DFT results

Task: estimate the r2SCAN with half a core hole result for an O atom (neighbours Ga at 1.86 Å (which has 4 O), In at 2.06 Å (5 O), In at 2.21 Å (6 O)) in amorphous InGaZnO4 (defect-free, quenched sample 8, rearranged to a lower form, 1 eV broadening, energy scale calibrated to ZnO's measured peak) (remark: such values missed their lab check; a learned potential made the glass).
Answer: O K-edge onset energy (σ = 0.25 Mb) 531.29 eV, E$_{centroid}$ (O K-edge XAS, 528–548 eV) 538.89 eV, O K-edge XANES peak energy (peak 1 of 3) 533.1 eV, energy of the 2nd of 3 peaks in the O K-edge XANES 538.0 eV and energy position of peak 3 of 3 in the O K-edge absorption spectrum 546.0 eV